Q: What does DFT (LDA) give for a (11-20)-oriented ordered AlP<sub>0.2</sub>As<sub>0.2</sub>Sb<sub>0.6</sub> surface in R3m (4.2 Å film) (remark: doubtful: it includes the strain energy of another functional's geometry)?
A: The surface energy per unit area is 0.6 J m-2.